Calculated properties

At the r2SCAN level, MoSi2-type Ti2Pd (-1.5% biaxial strain in the (110) plane) shows a density of states within about 0.2 eV of the Fermi level of 0.561 states/eV per atom, a mean Fermi velocity of 4.590 10⁵ m/s, an energy relative to the unstrained cell of 5.300 meV/atom and a mean in-plane stress, positive in tension of -3.795 GPa. At the r2SCAN level, PdSiSO2 (space group Pmma) (at 4 GPa) shows a density of states within about 0.2 eV of the Fermi level of 0.039 states/eV per atom. According to PBEsol, TbRu2B2 (space group I4/mmm, tetragonal) (-1.5% uniaxial strain along [110], other dimensions held) has a density of states within about 0.2 eV of the Fermi level of 1.662 states/eV per atom, a spin polarisation near the Fermi level of -63.54 %, a largest spin moment on one atom of 5.967 μB, an energy relative to the unstrained cell of 2.365 meV/atom and a uniaxial stress, positive in tension of -3.572 GPa. At the r2SCAN level, AlB (space group R3m, rhombohedral) shows a density of states within about 0.2 eV of the Fermi level of 0.174 states/eV per atom, a mean Fermi velocity of 12.56 10⁵ m/s, a Drude plasma energy (mean over directions) of 8.459 eV, a Drude plasma energy (in the basal plane) of 8.000 eV, a Drude plasma energy (along c) of 9.310 eV and a resistivity times mean free path, ρλ (mean over directions) of 9.550 10⁻¹⁶ Ω m². According to PBEsol, GeSi5C2 (space group Amm2, orthorhombic) (at 3 GPa) has a density of states within about 0.2 eV of the Fermi level of 0.158 states/eV per atom. According to PBEsol, PtRhAl2 (space group I-4m2) (on the lattice of PtNiAl2) has a density of states within about 0.2 eV of the Fermi level of 0.420 states/eV per atom, a mean Fermi velocity of 5.833 10⁵ m/s, a Drude plasma energy (mean over directions) of 5.841 eV, a Drude plasma energy (in the basal plane) of 6.062 eV, a Drude plasma energy (along c) of 5.371 eV and a resistivity times mean free path, ρλ (mean over directions) of 9.686 10⁻¹⁶ Ω m². At the optB88-vdW level, TaPt2Cu (space group Pmmm, orthorhombic) shows a density of states within about 0.2 eV of the Fermi level of 0.476 states/eV per atom and a mean Fermi velocity of 5.819 10⁵ m/s. According to PBEsol, MgZr2Si (space group P4/mmm, tetragonal) has a density of states within about 0.2 eV of the Fermi level of 0.852 states/eV per atom, a mean Fermi velocity of 3.706 10⁵ m/s, a shear modulus (Hill average) of 48.43 GPa, a Young's modulus (Hill average) of 125.6 GPa, an elastic constant C11 of 144.2 GPa and an elastic constant C12 of 85.02 GPa. At the r2SCAN level, Pd4Zn2AgSn (space group P4/mmm, tetragonal) (on the lattice of Pd4Zn2InSn) shows a density of states within about 0.2 eV of the Fermi level of 0.382 states/eV per atom. At the r²SCAN+SOC level, Hf2Ti3N4 (space group P-3m1, trigonal) shows a density of states within about 0.2 eV of the Fermi level of 0.419 states/eV per atom. According to LDA, Nb5Cu (space group P4/mmm) has a density of states within about 0.2 eV of the Fermi level of 0.925 states/eV per atom. At the HISS+SOC level, LaScNi2Al2 (space group P-3m1, trigonal) shows a density of states within about 0.2 eV of the Fermi level of 0.601 states/eV per atom.